Rh<sub>8</sub>NiLa<sub>3</sub> (No. 166) / DFT-r2SCAN / first-neighbor distance r(Rh–Rh): 2.62 angstrom / shortest Ni–Rh bond length: 2.65 angstrom / shortest La–Rh bond length: 3.04 angstrom
CuLa<sub>4</sub>LiO<sub>8</sub> (No. 65) / DFT-HSE06 / calculated minimum direct band gap: 2.77 eV / calculated band gap including spin-orbit coupling: 2.64 eV